Computed values

Ir_2 adsorbed on 4H-SiC(0001) precovered with 1 ML of H (one atop each topmost Si), most stable isomer identified, with any surface reaction | r2SCAN+rVV10 (remark: it reacts with the surface, and a lower structure may well be missing) | shortest Ir-Ir distance within the cluster: 2.76 Å | shortest distance to a surface H atom: 1.59 Å | net Bader charge on the cluster: -1.04 e | net Hirshfeld spin moment on the cluster: 0.0 μB | adhesion energy against the free cluster frozen in this shape (positive if bound): 7.97 eV
adsorbed iridium cluster of 2 atoms on clean MgO(100), minimum-energy piled-up or vertical arrangement | r2SCAN+rVV10 | shortest Ir-Ir distance within the cluster: 2.24 Å | shortest distance to a surface O atom: 2.01 Å | net Bader charge on the cluster: -0.30 e | net Hirshfeld spin moment on the cluster: 3.7 μB | adhesion energy against the free cluster frozen in this shape (positive if bound): 2.48 eV
5-atom Ir cluster on the Pt(111) surface, most favorable lying-down configuration | r2SCAN+rVV10 (remark: includes a change of the slab's own moment) | shortest Ir-Ir distance within the cluster: 2.52 Å | shortest distance to a surface Pt atom: 2.56 Å | net Bader charge on the cluster: 0.36 e | net Hirshfeld spin moment on the cluster: 4.2 μB | adhesion energy against the free cluster frozen in this shape (positive if bound): 13.73 eV
adsorbed iridium cluster of 4 atoms on clean α-Al2O3(0001), most favorable lying-down configuration | r2SCAN+rVV10 (remark: the flat form isn't level) | shortest Ir-Ir distance within the cluster: 2.38 Å | shortest distance to a surface O atom: 2.16 Å | net Bader charge on the cluster: -0.47 e | net Hirshfeld spin moment on the cluster: 3.9 μB | adhesion energy against the free cluster frozen in this shape (positive if bound): 5.86 eV
6-atom Ir nanocluster on the clean (10-10) face of wurtzite-type ZnO, most favorable lying-down configuration | r2SCAN+rVV10 (remark: the flat form isn't level) | shortest Ir-Ir distance within the cluster: 2.30 Å | shortest distance to a surface O atom: 2.00 Å | net Bader charge on the cluster: 0.07 e | net Hirshfeld spin moment on the cluster: 0.1 μB | adhesion energy against the free cluster frozen in this shape (positive if bound): 7.98 eV
5-atom Ir cluster on the Ru(0001) surface, minimum-energy piled-up or vertical arrangement | r2SCAN+rVV10 | shortest Ir-Ir distance within the cluster: 2.45 Å | shortest distance to a surface Ru atom: 2.38 Å | net Bader charge on the cluster: -0.98 e | net Hirshfeld spin moment on the cluster: 0.0 μB | adhesion energy against the free cluster frozen in this shape (positive if bound): 17.00 eV
2-atom iridium cluster on an unsupported MoS2 monolayer with one out of 16 upper-layer S atoms missing, most favorable lying-down configuration | r2SCAN+rVV10 | shortest Ir-Ir distance within the cluster: 2.34 Å | shortest distance to a surface S atom: 2.29 Å | net Bader charge on the cluster: -0.16 e | net Hirshfeld spin moment on the cluster: 0.0 μB | adhesion energy against the free cluster frozen in this shape (positive if bound): 6.21 eV
Ir_6/β-Si3N4(0001) (bare surface), minimum-energy piled-up or vertical arrangement | r2SCAN+rVV10 (remark: the surface is metastable, as it has a lower form) | shortest Ir-Ir distance within the cluster: 2.34 Å | shortest distance to a surface N atom: 1.93 Å | net Bader charge on the cluster: -0.93 e | net Hirshfeld spin moment on the cluster: 1.9 μB | adhesion energy against the free cluster frozen in this shape (positive if bound): 18.42 eV
adsorbed iridium cluster of 4 atoms on clean ZrN(100), minimum-energy piled-up or vertical arrangement | r2SCAN+rVV10 | shortest Ir-Ir distance within the cluster: 2.44 Å | shortest distance to a surface N atom: 1.99 Å | net Bader charge on the cluster: -2.34 e | net Hirshfeld spin moment on the cluster: 0.0 μB | adhesion energy against the free cluster frozen in this shape (positive if bound): 14.60 eV
a 2-atom Ir cluster on bare GaN(10-10), lowest heaped or upright form | r2SCAN+rVV10 | shortest Ir-Ir distance within the cluster: 2.26 Å | shortest distance to a surface N atom: 2.23 Å | net Bader charge on the cluster: -0.06 e | net Hirshfeld spin moment on the cluster: 2.0 μB | adhesion energy against the free cluster frozen in this shape (positive if bound): 3.57 eV
Ir_3/Si(100)-(2×1) with each dimer capped by one OH and one H, all OH groups lying along one side of the row, most stable isomer identified, with any surface reaction | r2SCAN+rVV10 (remark: an atom lies within the surface; it reacts with the surface, and a lower structure may well be missing) | shortest Ir-Ir distance within the cluster: 2.82 Å | shortest distance to a surface H atom: 1.61 Å | net Hirshfeld spin moment on the cluster: 0.3 μB | adhesion energy against the free cluster frozen in this shape (positive if bound): 16.00 eV
a 3-atom Ir cluster on TiN(111), with a full layer of NH in the places of the next N, lowest flat-lying form | r2SCAN+rVV10 (remark: an idealized termination; the flat form isn't level) | shortest Ir-Ir distance within the cluster: 2.22 Å | shortest distance to a surface N atom: 1.98 Å | net Bader charge on the cluster: -0.35 e | net Hirshfeld spin moment on the cluster: 0.0 μB | adhesion energy against the free cluster frozen in this shape (positive if bound): 2.71 eV
a 6-atom Ir cluster on bare AlN(10-10), lowest flat-lying form | r2SCAN+rVV10 (remark: the flat form isn't level) | shortest Ir-Ir distance within the cluster: 2.35 Å | shortest distance to a surface N atom: 1.99 Å | net Bader charge on the cluster: -1.56 e | net Hirshfeld spin moment on the cluster: 1.8 μB | adhesion energy against the free cluster frozen in this shape (positive if bound): 11.65 eV
adsorbed iridium cluster of 4 atoms on clean RuAl(110), minimum-energy piled-up or vertical arrangement | GGA-PBEsol | shortest Ir-Ir distance within the cluster: 2.39 Å | shortest distance to a surface Ru atom: 2.35 Å | net Bader charge on the cluster: -2.07 e | net Hirshfeld spin moment on the cluster: 0.0 μB | adhesion energy against the free cluster frozen in this shape (positive if bound): 14.94 eV
a 2-atom Ir cluster on monolayer MoTe2, lowest flat-lying form | r2SCAN+rVV10 | shortest Ir-Ir distance within the cluster: 2.50 Å | shortest distance to a surface Te atom: 2.48 Å | net Bader charge on the cluster: -0.73 e | net Hirshfeld spin moment on the cluster: 0.1 μB | adhesion energy against the free cluster frozen in this shape (positive if bound): 3.75 eV
Ir_5/α-cristobalite SiO2(101), F coverage 4.9 per nm², minimum-energy piled-up or vertical arrangement | r2SCAN+rVV10 | shortest Ir-Ir distance within the cluster: 2.31 Å | shortest distance to a surface F atom: 2.23 Å | net Bader charge on the cluster: 0.12 e | net Hirshfeld spin moment on the cluster: 4.8 μB | adhesion energy against the free cluster frozen in this shape (positive if bound): 1.68 eV